HfGe2O6 in Pbcn / hybrid DFT (HSE06) / V/N: 10 Å^3/atom
lanthanum bismuth oxide La10Bi8O27 in P1 / DFT (r2SCAN) / V/N: 18 Å^3/atom